{"compound": "MoSi2", "space_group": "I4/mmm", "system": "jump of one host Mo atom into a neighboring Mo vacancy, 3.2 Å jump with fractional vector 0, -1, 0", "method": "LAK + a wind-force scattering model", "remark": "the same calculation in r2SCAN missed its lab check; the scattering model may not suit this case; may be far off, as the crystal has few carriers; its sign is often wrong in transition metals", "electromigration wind-force coefficient K, Z*_wind × ρ, with j parallel to the jump vector (negative = force in the direction of electron flow) [μΩ-cm]": -3029}
{"compound": "Zr4Al3", "space_group": "P6/mmm", "system": "vacancy-mediated Zr self-diffusion jump, 2.8 Å hop from the Zr 2e site to a symmetry-equivalent site, Δr = (0, 0, -0.52) in fractional coordinates", "method": "PBEsol + a wind-force scattering model", "remark": "the same calculation in r2SCAN missed its lab check; the scattering model may not suit this case; not relaxed in its magnetic state; its sign is often wrong in transition metals", "electromigration wind-force coefficient K, Z*_wind × ρ, with j parallel to the jump vector (negative = force in the direction of electron flow) [μΩ-cm]": -155}
{"compound": "Cu", "space_group": "Fm-3m", "system": "vacancy-mediated jump of one Zn solute atom into an adjacent vacant Cu site, d = 2.53 Å, Δ(x, y, z) = (0, 0.5, 0.5) in fractional coordinates", "method": "RPBE + a wind-force scattering model", "remark": "the same calculation in r2SCAN missed its lab check", "electromigration wind-force coefficient K, Z*_wind × ρ, with j parallel to the jump vector (negative = force in the direction of electron flow) [μΩ-cm]": -75}
{"compound": "Al3Ta", "space_group": "I4/mmm", "system": "vacancy-mediated Ta self-diffusion jump, D0_22 structure, jump vector (0, -1, 0) in fractional coordinates, jump length 3.84 Å", "method": "PBEsol + a wind-force scattering model", "remark": "the same calculation in r2SCAN missed its lab check; the scattering model may not suit this case; may be far off, as the crystal has few carriers; another atom leaves its site on the way; its sign is often wrong in transition metals", "electromigration wind-force coefficient K, Z*_wind × ρ, with j parallel to the jump vector (negative = force in the direction of electron flow) [μΩ-cm]": -543}
{"compound": "Ir", "space_group": "Fm-3m", "system": "vacancy-mediated jump of one Co solute atom into an adjacent vacant Ir site, d = 2.72 Å, Δ(x, y, z) = (0, 0.5, 0.5) in fractional coordinates", "method": "PBEsol + a wind-force scattering model", "remark": "the same calculation in r2SCAN missed its lab check; the saddle point is unconfirmed; its sign is often wrong in transition metals", "electromigration wind-force coefficient K, Z*_wind × ρ, with j parallel to the jump vector (negative = force in the direction of electron flow) [μΩ-cm]": 29}
{"compound": "PtAl2", "space_group": "Fm-3m", "system": "vacancy-mediated Al self-diffusion jump, d = 2.95 Å, Δ(x, y, z) = (0, 0, 0.5) in fractional coordinates", "method": "r2SCAN + a wind-force scattering model", "remark": "this method missed its lab check; its sign is often wrong in transition metals", "electromigration wind-force coefficient K, Z*_wind × ρ, with j parallel to the jump vector (negative = force in the direction of electron flow) [μΩ-cm]": -42}
{"compound": "CuAl", "space_group": "C2/m", "system": "jump of one host Al atom into a neighboring Al vacancy, 2.85 Å jump with fractional vector 0.19, -0.5, 0.08, from the 4i Al site whose nearest neighbor is Cu at 2.43 Å to an equivalent one, cell with β = 125°", "method": "LAK + a wind-force scattering model", "remark": "the same calculation in r2SCAN missed its lab check", "electromigration wind-force coefficient K, Z*_wind × ρ, with j parallel to the jump vector (negative = force in the direction of electron flow) [μΩ-cm]": -95}
{"compound": "TiSi", "space_group": "Pnma", "system": "jump of one host Si atom into a neighboring Si vacancy, 2.39 Å jump with fractional vector -0.09, 0.5, 0.29", "method": "RPBE + a wind-force scattering model", "remark": "the same calculation in r2SCAN missed its lab check; may be far off, as the crystal has few carriers; its sign is often wrong in transition metals", "electromigration wind-force coefficient K, Z*_wind × ρ, with j parallel to the jump vector (negative = force in the direction of electron flow) [μΩ-cm]": -70}
{"compound": "Nb", "space_group": "Im-3m", "system": "vacancy-mediated jump of one Ta solute atom into an adjacent vacant Nb site, d = 2.86 Å, Δ(x, y, z) = (0.5, 0.5, 0.5) in fractional coordinates", "method": "RPBE + a wind-force scattering model", "remark": "the same calculation in r2SCAN missed its lab check; its sign is often wrong in transition metals", "electromigration wind-force coefficient K, Z*_wind × ρ, with j parallel to the jump vector (negative = force in the direction of electron flow) [μΩ-cm]": 101}
{"compound": "Ru", "space_group": "P63/mmc", "system": "jump of one solute Ti atom into a neighboring Ru vacancy, 2.64 Å jump with fractional vector 0.33, 0.67, 0.5", "method": "r2SCAN + a wind-force scattering model", "remark": "this method missed its lab check; its sign is often wrong in transition metals", "electromigration wind-force coefficient K, Z*_wind × ρ, with j parallel to the jump vector (negative = force in the direction of electron flow) [μΩ-cm]": 85, "electron-wind coefficient K = Z*_wind ρ for current along c (negative for a push along the electron flow) [μΩ-cm]": 75, "wind-force coefficient K, product of the wind effective valence and the resistivity, with current normal to the c axis (negative = pushed with the electron flow) [μΩ-cm]": 104}
{"compound": "W", "space_group": "Im-3m", "system": "vacancy-mediated jump of one Nb solute atom into an adjacent vacant W site, d = 2.74 Å, Δ(x, y, z) = (0.5, 0.5, 0.5) in fractional coordinates", "method": "PBEsol + a wind-force scattering model", "remark": "the same calculation in r2SCAN missed its lab check; the calculated sign isn't robust; its sign is often wrong in transition metals", "electromigration wind-force coefficient K, Z*_wind × ρ, with j parallel to the jump vector (negative = force in the direction of electron flow) [μΩ-cm]": 55}
{"compound": "CaSi", "space_group": "Cmcm", "system": "vacancy-mediated Si self-diffusion jump, d = 3.9 Å, Δ(x, y, z) = (0, 0, -1) in fractional coordinates", "method": "LAK + a wind-force scattering model", "remark": "the same calculation in r2SCAN missed its lab check", "electromigration wind-force coefficient K, Z*_wind × ρ, with j parallel to the jump vector (negative = force in the direction of electron flow) [μΩ-cm]": -488}
{"compound": "Ta", "space_group": "Im-3m", "system": "jump of one solute Al atom into a neighboring Ta vacancy, 2.86 Å jump with fractional vector 0.5, 0.5, 0.5", "method": "r2SCAN + a wind-force scattering model", "remark": "this method missed its lab check; its sign is often wrong in transition metals", "electromigration wind-force coefficient K, Z*_wind × ρ, with j parallel to the jump vector (negative = force in the direction of electron flow) [μΩ-cm]": 71}
{"compound": "ZrSi", "space_group": "Cmcm", "system": "vacancy-mediated Zr self-diffusion jump, d = 3.44 Å, Δ(x, y, z) = (0, 0.29, -0.5) in fractional coordinates", "method": "PBEsol + a wind-force scattering model", "remark": "the same calculation in r2SCAN missed its lab check; the calculated sign isn't robust; its sign is often wrong in transition metals", "electromigration wind-force coefficient K, Z*_wind × ρ, with j parallel to the jump vector (negative = force in the direction of electron flow) [μΩ-cm]": -2}
{"compound": "Al3Y", "space_group": "P6_3/mmc", "system": "vacancy-mediated Al self-diffusion jump, d = 3.56 Å, Δ(x, y, z) = (0.57, 0.57, 0) in fractional coordinates", "method": "LAK + a wind-force scattering model", "remark": "the same calculation in r2SCAN missed its lab check; its sign is often wrong in transition metals", "electromigration wind-force coefficient K, Z*_wind × ρ, with j parallel to the jump vector (negative = force in the direction of electron flow) [μΩ-cm]": -203}
{"compound": "HfSi", "space_group": "Pnma", "system": "vacancy-mediated Hf self-diffusion jump, d = 3.38 Å, Δ(x, y, z) = (0.15, 0.5, 0.5) in fractional coordinates", "method": "r2SCAN + a wind-force scattering model", "remark": "this method missed its lab check; its sign is often wrong in transition metals", "electromigration wind-force coefficient K, Z*_wind × ρ, with j parallel to the jump vector (negative = force in the direction of electron flow) [μΩ-cm]": -107, "electron-wind force coefficient K, Z_wind × ρ, b-axis current (minus sign means driven along the electron flow) [μΩ-cm]": -136, "electron-wind coefficient K = Z*_wind ρ for current along c (negative for a push along the electron flow) [μΩ-cm]": -58}
{"compound": "NiSi2", "space_group": "Fm-3m", "system": "vacancy-mediated Si self-diffusion jump, d = 2.69 Å, Δ(x, y, z) = (0, 0, 0.5) in fractional coordinates", "method": "r2SCAN + a wind-force scattering model", "remark": "this method missed its lab check; the real crystal may never be dilute in its defects; its sign is often wrong in transition metals", "electromigration wind-force coefficient K, Z*_wind × ρ, with j parallel to the jump vector (negative = force in the direction of electron flow) [μΩ-cm]": -64}
{"compound": "Al3Zr", "space_group": "I4/mmm", "system": "vacancy-mediated Zr self-diffusion jump, D0_23 structure, jump vector (0, 0, -0.24) in fractional coordinates, jump length 4.09 Å", "method": "r2SCAN + a wind-force scattering model", "remark": "this method missed its lab check; may depend on the cell's size; the crystal distorts easily, so it may depend on the cell; another atom leaves its site on the way; its sign is often wrong in transition metals", "electromigration wind-force coefficient K, Z*_wind × ρ, with j parallel to the jump vector (negative = force in the direction of electron flow) [μΩ-cm]": -311}
{"compound": "Mo5Si3", "space_group": "I4/mcm", "system": "vacancy-mediated Mo self-diffusion jump, migration between symmetry-equivalent Mo sites at Wyckoff position 16k, jump length 2.72 Å, vector (0.2, -0.2, 0) in lattice coordinates", "method": "r2SCAN + a wind-force scattering model", "remark": "this method missed its lab check; the calculated sign isn't robust; its sign is often wrong in transition metals", "electromigration wind-force coefficient K, Z*_wind × ρ, with j parallel to the jump vector (negative = force in the direction of electron flow) [μΩ-cm]": 45}
{"compound": "W5Si3", "space_group": "I4/mcm", "system": "vacancy-mediated W self-diffusion jump, migration between symmetry-equivalent W sites at Wyckoff position 16k, jump length 2.73 Å, vector (-0.2, 0.2, 0) in lattice coordinates", "method": "r2SCAN + a wind-force scattering model", "remark": "this method missed its lab check; the calculated sign isn't robust; its sign is often wrong in transition metals", "electromigration wind-force coefficient K, Z*_wind × ρ, with j parallel to the jump vector (negative = force in the direction of electron flow) [μΩ-cm]": -33}
{"compound": "Os2Al3", "space_group": "I4/mmm", "system": "jump of one host Al atom into a neighboring Al vacancy, 2.78 Å jump with fractional vector 0, 0, 0.2, from the 2a Al site to the 4e Al site", "method": "PBEsol + a wind-force scattering model", "remark": "the same calculation in r2SCAN missed its lab check; its sign is often wrong in transition metals", "electromigration wind-force coefficient K, Z*_wind × ρ, with j parallel to the jump vector (negative = force in the direction of electron flow) [μΩ-cm]": -110}
{"compound": "Mo", "space_group": "Im-3m", "system": "vacancy-mediated jump of one Cu solute atom into an adjacent vacant Mo site, d = 2.73 Å, Δ(x, y, z) = (0.5, 0.5, 0.5) in fractional coordinates", "method": "PBEsol + a wind-force scattering model", "remark": "the same calculation in r2SCAN missed its lab check; its sign is often wrong in transition metals", "electromigration wind-force coefficient K, Z*_wind × ρ, with j parallel to the jump vector (negative = force in the direction of electron flow) [μΩ-cm]": -41}
{"compound": "Al2Sc", "space_group": "Fd-3m", "system": "vacancy-mediated Al self-diffusion jump, d = 2.67 Å, Δ(x, y, z) = (0, 0.25, 0.25) in fractional coordinates", "method": "r2SCAN + a wind-force scattering model", "remark": "this method missed its lab check; its sign is often wrong in transition metals", "electromigration wind-force coefficient K, Z*_wind × ρ, with j parallel to the jump vector (negative = force in the direction of electron flow) [μΩ-cm]": -183}
{"compound": "Ag", "space_group": "Fm-3m", "system": "vacancy-mediated jump of one Ta solute atom into an adjacent vacant Ag site, d = 2.9 Å, Δ(x, y, z) = (0, 0.5, 0.5) in fractional coordinates", "method": "PBEsol + a wind-force scattering model", "remark": "the same calculation in r2SCAN missed its lab check; not relaxed in its magnetic state", "electromigration wind-force coefficient K, Z*_wind × ρ, with j parallel to the jump vector (negative = force in the direction of electron flow) [μΩ-cm]": -979}